Calculated properties

Crystal  Functional  Shortest nearest-neighbor distance across the interface [Å]  Interface dipole [eV]
tetragonal YSi₂(101) on top of hexagonal AlN(10-10)  r2SCAN+rVV10  1.80  1.28